Formula  Symmetry  System  Functional  Remark  Result  lab value
hexagonal intermetallic YZr8  P6/mmm, hexagonal  using the ScZr8 cell parameters  r2SCAN  -  D(E) averaged from about 0.2 eV below to about 0.2 eV above EF 0.628 states/eV per atom  -
monoclinic Br3C2N  P21/c, monoclinic  pressure: 1.5 GPa  r2SCAN+D3(BJ)  -  volume per atom 22.9 Å3/atom  -
orthorhombic intermetallic RuNi5  Amm2, orthorhombic  biaxial ε∥ = +1.2%, (010) plane  PBEsol  -  D(E) averaged from about 0.2 eV below to about 0.2 eV above EF 1.761 states/eV per atom; spin polarisation in the vicinity of the Fermi level -46.93 %; largest local spin magnetic moment μ_spin 0.763 μB; E_strained − E_unstrained 3.730 meV/atom; mean biaxial stress (tension positive) 4.540 GPa  -
hexagonal ZnS (zinc sulfide)  P63/mmc, hexagonal  -  OFR2  -  calculated energy gap 1.86 eV  ZnS (cubic, F-43m): band gap 3.68 eV (298 K)
tetragonal InRhCo2C (indium rhodium cobalt carbide)  P4/mmm, tetragonal  -  rSCAN  doubtful: a missing or small moment may come from starting with too little spin, or none  D(E) averaged from about 0.2 eV below to about 0.2 eV above EF 0.484 states/eV per atom  -
tetragonal AsSU  P4/nmm, tetragonal  -  MACE-MPA-0 (machine-learned potential)  -  C44 62.47 GPa; ν_VRH 0.223; vL (polycrystal) 4.353 km/s; polycrystalline shear wave velocity 2.600 km/s; θD from elastic constants 315.5 K  -
monoclinic C3IrNP2Sr3  Pm, monoclinic  -  SevenNet-l3i5 (machine-learned potential)  -  heat of formation -0.39 eV per atom  -
triclinic BiI4Te2  P-1, triclinic  -  rev-vdW-DF2  -  heat of formation -0.49 eV per atom  -